First-principles data

harmonic transition-state theory on optB88-vdW//rev-vdW-DF2 run on reaction MoH2(cyclo[C(CH2CH2)CHCHCHCH])(EtCp)* → MoH2(EtCp)* + cyclo[C(CH2CH2)CHCHCHCH]* on Mo(110) (remark: the same calculation in rev-vdW-DF2 missed its lab check on barriers) finished: decadic logarithm of the forward rate coefficient in s⁻¹ at 200 °C = 10.3, decadic logarithm of the forward rate coefficient in s⁻¹ at 300 °C = 10.8, decadic logarithm of the forward rate coefficient in s⁻¹ at 400 °C = 11.1, log10 kb (s⁻¹ per site, unit coverages) at 300 °C = 6.5
harmonic transition-state theory on r2SCAN+rVV10//rev-vdW-DF2 run on *CH₃C(CH₂)CH₃ → *CH₃C(CH₂)CH₂ + *H over Cu(111) (remark: the same calculation in rev-vdW-DF2 missed its lab check on barriers) finished: decadic logarithm of the forward rate coefficient in s⁻¹ at 200 °C = 2.8, decadic logarithm of the forward rate coefficient in s⁻¹ at 300 °C = 4.5, decadic logarithm of the forward rate coefficient in s⁻¹ at 400 °C = 5.7, log10 kb (s⁻¹ per site, unit coverages) at 300 °C = 6.5, log10 of the reactive uptake coefficient per gas-surface collision at T = 300 °C = -5.4
harmonic transition-state theory on rev-vdW-DF2 run on reaction Al(CH3CH(CH2)CH3)(Cp)* → Al(Cp)* + CH3CH(CH2)CH3* on Al-terminated θ-CuAl2(001) (remark: this method missed its lab check on barriers; a bond is so stretched that an adsorbate may be little more than its pieces; the path may not begin at the reactant's pose) finished: decadic logarithm of the forward rate coefficient in s⁻¹ at 200 °C = 9.1, decadic logarithm of the forward rate coefficient in s⁻¹ at 300 °C = 9.9, decadic logarithm of the forward rate coefficient in s⁻¹ at 400 °C = 10.5
harmonic transition-state theory on rev-vdW-DF2 run on reaction Al(acac)(CH3)* → Al(acac)* + CH3* on Rh(211), acac: acetylacetonate (remark: this method missed its lab check on barriers) finished: decadic logarithm of the forward rate coefficient in s⁻¹ at 200 °C = 12.7, decadic logarithm of the forward rate coefficient in s⁻¹ at 300 °C = 12.8, decadic logarithm of the forward rate coefficient in s⁻¹ at 400 °C = 12.9, log10 kb (s⁻¹ per site, unit coverages) at 300 °C = 8.3
harmonic transition-state theory on rev-vdW-DF2 run on the reaction SiI* + H* → HI* + Si* on Si-terminated TiSi(210) (axes b < c < a) (remark: this method missed its lab check on barriers; the saddle is only one stage's, and another may be higher; DFT didn't follow the whole path) finished: base-10 logarithm of the per-site forward rate constant in s⁻¹ at 200 °C and unit coverages = -4.8, base-10 logarithm of the per-site forward rate constant in s⁻¹ at 300 °C and unit coverages = -1.7, base-10 logarithm of the per-site forward rate constant in s⁻¹ at 400 °C and unit coverages = 0.6, log10 kb (s⁻¹ per site, unit coverages) at 300 °C = 6.0
harmonic transition-state theory on RPBE//rev-vdW-DF2 run on scission of surface-bound Sc(C₂H₄)Cl₂ into surface-bound ScCl₂ and C₂H₄ on the Al/Sc termination of Al₃Sc(111) finished: decadic logarithm of the forward rate coefficient in s⁻¹ at 200 °C = 11.4, decadic logarithm of the forward rate coefficient in s⁻¹ at 300 °C = 12.0, decadic logarithm of the forward rate coefficient in s⁻¹ at 400 °C = 12.3, log10 kb (s⁻¹ per site, unit coverages) at 300 °C = 11.4
harmonic transition-state theory on rev-vdW-DF2 run on the reaction Ru(EtCp)(dmpd)* + O* → Ru(dmpd)* + cyclo[C(CH2CH3)(O)CHCHCHCH]* on Ru(10-15), dmpd: 2,4-dimethylpentadienyl (remark: this method missed its lab check on barriers; the saddle is only one stage's, and another may be higher; a lower path, on which other bonds change too, may exist; the barrier may be far too high, as the path may not begin at the reactant's lowest pose; DFT didn't follow the whole path) finished: base-10 logarithm of the per-site forward rate constant in s⁻¹ at 200 °C and unit coverages = -16.0, base-10 logarithm of the per-site forward rate constant in s⁻¹ at 300 °C and unit coverages = -11.0, base-10 logarithm of the per-site forward rate constant in s⁻¹ at 400 °C and unit coverages = -7.5, log10 kb (s⁻¹ per site, unit coverages) at 300 °C = -13.5
harmonic transition-state theory on RPBE//rev-vdW-DF2 run on CCCCC(a) → CCCC(a) + C(a), NiAl(110), Al/Ni termination finished: decadic logarithm of the forward rate coefficient in s⁻¹ at 200 °C = -5.0, decadic logarithm of the forward rate coefficient in s⁻¹ at 300 °C = -1.9, decadic logarithm of the forward rate coefficient in s⁻¹ at 400 °C = 0.3, log10 kb (s⁻¹ per site, unit coverages) at 300 °C = 3.6
harmonic transition-state theory on r2SCAN+rVV10//rev-vdW-DF2 run on reaction of adsorbed MoO(NH₂)Cl₄ with adsorbed H to produce adsorbed MoO(NH₂)Cl₃ and HCl on the Mo/N-terminated (001) surface of β-Mo₂N (remark: the same calculation in rev-vdW-DF2 missed its lab check on barriers; may include the slab's own magnetism; a much lower path may exist; only an estimate, as no saddle converged) finished: base-10 logarithm of the per-site forward rate constant in s⁻¹ at 200 °C and unit coverages = -1.7, base-10 logarithm of the per-site forward rate constant in s⁻¹ at 300 °C and unit coverages = 1.1, base-10 logarithm of the per-site forward rate constant in s⁻¹ at 400 °C and unit coverages = 3.1
harmonic transition-state theory on RPBE//rev-vdW-DF2 run on NiI₂* ⟶ NiI* + I* at the Ni-terminated (100) facet of δ-phase Ni₂Si (lattice constants b < a < c) (remark: no saddle, as the path falls straight to the products) finished: decadic logarithm of the forward rate coefficient in s⁻¹ at 200 °C = 12.8, decadic logarithm of the forward rate coefficient in s⁻¹ at 300 °C = 12.7, decadic logarithm of the forward rate coefficient in s⁻¹ at 400 °C = 12.7, log10 kb (s⁻¹ per site, unit coverages) at 300 °C = 10.1
harmonic transition-state theory on r2SCAN+rVV10//rev-vdW-DF2 run on CH₂CCHCH* → C₂H₂* + CH₂C* on Ir(111) (remark: the same calculation in rev-vdW-DF2 missed its lab check on barriers) finished: decadic logarithm of the forward rate coefficient in s⁻¹ at 200 °C = 1.7, decadic logarithm of the forward rate coefficient in s⁻¹ at 300 °C = 3.7, decadic logarithm of the forward rate coefficient in s⁻¹ at 400 °C = 5.2, log10 kb (s⁻¹ per site, unit coverages) at 300 °C = 0.5
harmonic transition-state theory on optB88-vdW//rev-vdW-DF2 run on reaction Ir(EtCp)* + H* → Ir* + EtCpH* on Si-terminated IrSi(011) (axes b < a < c), EtCpH: 1-ethylcyclopentadiene (remark: the same calculation in rev-vdW-DF2 missed its lab check on barriers; the saddle is only one stage's, and another may be higher; a much lower path may exist; DFT didn't follow the whole path) finished: base-10 logarithm of the per-site forward rate constant in s⁻¹ at 200 °C and unit coverages = -12.0, base-10 logarithm of the per-site forward rate constant in s⁻¹ at 300 °C and unit coverages = -7.8, base-10 logarithm of the per-site forward rate constant in s⁻¹ at 400 °C and unit coverages = -4.8, log10 kb (s⁻¹ per site, unit coverages) at 300 °C = 2.0
harmonic transition-state theory on rev-vdW-DF2 run on the reaction Ta((CH3)3CN)(N(CH3)2)2(NH)* → Ta((CH3)3CN)(N(CH3)2)2N* + H* on N-terminated ε-TaN(10-11) (remark: this method missed its lab check on barriers) finished: decadic logarithm of the forward rate coefficient in s⁻¹ at 200 °C = 4.6, decadic logarithm of the forward rate coefficient in s⁻¹ at 300 °C = 5.9, decadic logarithm of the forward rate coefficient in s⁻¹ at 400 °C = 6.8, log10 kb (s⁻¹ per site, unit coverages) at 300 °C = -3.7
harmonic transition-state theory on RPBE//rev-vdW-DF2 run on reaction dmap* + O* → CH3N(CH2)CH2CH(CH3)O* + OH* on Ni(111), dmap: 1-dimethylamino-2-propoxide finished: base-10 logarithm of the per-site forward rate constant in s⁻¹ at 200 °C and unit coverages = -3.1, base-10 logarithm of the per-site forward rate constant in s⁻¹ at 300 °C and unit coverages = -0.3, base-10 logarithm of the per-site forward rate constant in s⁻¹ at 400 °C and unit coverages = 1.7, log10 kb (s⁻¹ per site, unit coverages) at 300 °C = 3.1
harmonic transition-state theory on RPBE//rev-vdW-DF2 run on the reaction CoCp2* + O* → Co(cyclo[CCHCHCHCH])(Cp)* + OH* on Co(0001) finished: base-10 logarithm of the per-site forward rate constant in s⁻¹ at 200 °C and unit coverages = 1.9, base-10 logarithm of the per-site forward rate constant in s⁻¹ at 300 °C and unit coverages = 3.7, base-10 logarithm of the per-site forward rate constant in s⁻¹ at 400 °C and unit coverages = 5.0, log10 kb (s⁻¹ per site, unit coverages) at 300 °C = 1.4
harmonic transition-state theory on RPBE//rev-vdW-DF2 run on reaction Al(N(CH3)2)2(Me-amd)* → Al(N(CH3)2)2* + Me-amd* on Al-terminated RuAl(100), Me-amd: N,N'-dimethylacetamidinate (remark: the saddle is mainly another motion than the bond's breaking) finished: decadic logarithm of the forward rate coefficient in s⁻¹ at 200 °C = 8.0, decadic logarithm of the forward rate coefficient in s⁻¹ at 300 °C = 9.1, decadic logarithm of the forward rate coefficient in s⁻¹ at 400 °C = 9.8, log10 kb (s⁻¹ per site, unit coverages) at 300 °C = 1.5, log10 of the reactive uptake coefficient per gas-surface collision at T = 300 °C = -10.0
harmonic transition-state theory on optB88-vdW//rev-vdW-DF2 run on reaction Al(CH3CH(CH2)CH3)2(CH3)* → Al(CH3CH(CH2)CH3)2* + CH3* on Al-terminated Al3Ti(110) (remark: the same calculation in rev-vdW-DF2 missed its lab check on barriers; no saddle, as the path falls straight to the products; further bonds break past the saddle) finished: decadic logarithm of the forward rate coefficient in s⁻¹ at 200 °C = 12.4, decadic logarithm of the forward rate coefficient in s⁻¹ at 300 °C = 12.4, decadic logarithm of the forward rate coefficient in s⁻¹ at 400 °C = 12.4, log10 kb (s⁻¹ per site, unit coverages) at 300 °C = 8.5, log10 of the reactive uptake coefficient per gas-surface collision at T = 300 °C = 0.0
harmonic transition-state theory on optB88-vdW//rev-vdW-DF2 run on SiHN(CH₃)₂(a) → SiN(CH₃)₂(a) + H(a) on the Si-terminated (112) face of the tetragonal polymorph of MoSi₂ (remark: the same calculation in rev-vdW-DF2 missed its lab check on barriers; the surface itself rearranges; a lower path, on which other bonds change too, may exist; the barrier may be too low, as DFT didn't follow the whole path) finished: decadic logarithm of the forward rate coefficient in s⁻¹ at 200 °C = 5.5, decadic logarithm of the forward rate coefficient in s⁻¹ at 300 °C = 7.1, decadic logarithm of the forward rate coefficient in s⁻¹ at 400 °C = 8.1
harmonic transition-state theory on r2SCAN+rVV10//rev-vdW-DF2 run on c-C5H5(a) → c-[CCHCHCHCH](a) + H(a) on W(110) (remark: the same calculation in rev-vdW-DF2 missed its lab check on barriers) finished: decadic logarithm of the forward rate coefficient in s⁻¹ at 200 °C = 4.9, decadic logarithm of the forward rate coefficient in s⁻¹ at 300 °C = 6.5, decadic logarithm of the forward rate coefficient in s⁻¹ at 400 °C = 7.5, log10 kb (s⁻¹ per site, unit coverages) at 300 °C = 1.8
harmonic transition-state theory on rev-vdW-DF2 run on reaction CCCC* → 2 C2* on Al-terminated γ-TiAl(110) (remark: this method missed its lab check on barriers) finished: decadic logarithm of the forward rate coefficient in s⁻¹ at 200 °C = 5.4, decadic logarithm of the forward rate coefficient in s⁻¹ at 300 °C = 6.8, decadic logarithm of the forward rate coefficient in s⁻¹ at 400 °C = 7.8, log10 kb (s⁻¹ per site, unit coverages) at 300 °C = 7.1
harmonic transition-state theory on RPBE//rev-vdW-DF2 run on the reaction Mo(PF3)* → Mo* + PF3* on Si-terminated Mo3Si(110) (remark: no saddle was found on the path) finished: decadic logarithm of the forward rate coefficient in s⁻¹ at 200 °C = 3.8, decadic logarithm of the forward rate coefficient in s⁻¹ at 300 °C = 5.8, decadic logarithm of the forward rate coefficient in s⁻¹ at 400 °C = 7.2, log10 kb (s⁻¹ per site, unit coverages) at 300 °C = 6.6
harmonic transition-state theory on r2SCAN+rVV10//rev-vdW-DF2 run on surface reaction Al(acac)Cl₂(ads) → AlCl₂(ads) + acac(ads) on IrAl(110) with Al/Ir termination, acac: acetylacetonate (remark: the same calculation in rev-vdW-DF2 missed its lab check on barriers) finished: decadic logarithm of the forward rate coefficient in s⁻¹ at 200 °C = 3.7, decadic logarithm of the forward rate coefficient in s⁻¹ at 300 °C = 5.7, decadic logarithm of the forward rate coefficient in s⁻¹ at 400 °C = 7.1, log10 kb (s⁻¹ per site, unit coverages) at 300 °C = 9.4, log10 of the reactive uptake coefficient per gas-surface collision at T = 300 °C = 0.0
harmonic transition-state theory on RPBE//rev-vdW-DF2 run on F atom transfer from adsorbed SiFN(CH₃)₂ to the Si-terminated C54-TiSi₂(111) surface, leaving SiN(CH₃)₂* finished: decadic logarithm of the forward rate coefficient in s⁻¹ at 200 °C = 7.1, decadic logarithm of the forward rate coefficient in s⁻¹ at 300 °C = 8.3, decadic logarithm of the forward rate coefficient in s⁻¹ at 400 °C = 9.2, log10 kb (s⁻¹ per site, unit coverages) at 300 °C = 9.4
harmonic transition-state theory on RPBE//rev-vdW-DF2 run on bond scission in adsorbed SiF₃I yielding SiF₃* + I* on the Ni/Si termination of NiSi(010) (Miller indices for b < a < c) (remark: the reactant is unbound in this method, so this means little) finished: decadic logarithm of the forward rate coefficient in s⁻¹ at 200 °C = 7.9, decadic logarithm of the forward rate coefficient in s⁻¹ at 300 °C = 8.6, decadic logarithm of the forward rate coefficient in s⁻¹ at 400 °C = 9.2
harmonic transition-state theory on RPBE//rev-vdW-DF2 run on loss of one H atom from adsorbed CH₃CHCH to the surface, forming CH₃CCH* and H*, on Si-terminated NbSi₂(101̄2) finished: decadic logarithm of the forward rate coefficient in s⁻¹ at 200 °C = 4.9, decadic logarithm of the forward rate coefficient in s⁻¹ at 300 °C = 6.2, decadic logarithm of the forward rate coefficient in s⁻¹ at 400 °C = 7.1, log10 kb (s⁻¹ per site, unit coverages) at 300 °C = 5.6
harmonic transition-state theory on RPBE//rev-vdW-DF2 run on CNH₂* → NH₂* + C* on Si-terminated tetragonal WSi₂(112) (remark: the surface itself rearranges) finished: decadic logarithm of the forward rate coefficient in s⁻¹ at 200 °C = 2.3, decadic logarithm of the forward rate coefficient in s⁻¹ at 300 °C = 4.1, decadic logarithm of the forward rate coefficient in s⁻¹ at 400 °C = 5.3, log10 kb (s⁻¹ per site, unit coverages) at 300 °C = -1.4
harmonic transition-state theory on optB88-vdW//rev-vdW-DF2 run on elementary step Ta(C₂H₅)(CH₃)₃Cl* + * → Ta(CH₃)₃Cl* + C₂H₅* on Al-terminated Al₃Ta(110) (remark: the same calculation in rev-vdW-DF2 missed its lab check on barriers) finished: decadic logarithm of the forward rate coefficient in s⁻¹ at 200 °C = 9.0, decadic logarithm of the forward rate coefficient in s⁻¹ at 300 °C = 9.6, decadic logarithm of the forward rate coefficient in s⁻¹ at 400 °C = 10.1, log10 kb (s⁻¹ per site, unit coverages) at 300 °C = -0.8
harmonic transition-state theory on optB88-vdW//rev-vdW-DF2 run on the reaction Rh(PF3)2* → Rh(PF3)* + PF3* on Al/Rh-terminated RhAl(110) (remark: the same calculation in rev-vdW-DF2 missed its lab check on barriers; an earlier saddle may be higher) finished: decadic logarithm of the forward rate coefficient in s⁻¹ at 200 °C = 5.3, decadic logarithm of the forward rate coefficient in s⁻¹ at 300 °C = 6.6, decadic logarithm of the forward rate coefficient in s⁻¹ at 400 °C = 7.4, log10 kb (s⁻¹ per site, unit coverages) at 300 °C = 7.1
harmonic transition-state theory on RPBE//rev-vdW-DF2 run on HCN* → CN* + H* on Co/Si-terminated CoSi₂(110) finished: decadic logarithm of the forward rate coefficient in s⁻¹ at 200 °C = 4.1, decadic logarithm of the forward rate coefficient in s⁻¹ at 300 °C = 5.7, decadic logarithm of the forward rate coefficient in s⁻¹ at 400 °C = 6.8, log10 kb (s⁻¹ per site, unit coverages) at 300 °C = 8.1, log10 of the reactive uptake coefficient per gas-surface collision at T = 300 °C = -5.0